When PaTe$_{2}$At$_{2}$ in C2/m is calculated with HSE06, the calculated band gap is 1.24 eV.
When BaSr$_{2}$MnO$_{5}$ in I4/mcm is calculated with r2SCAN+U, the calculated band gap is 1.46 eV.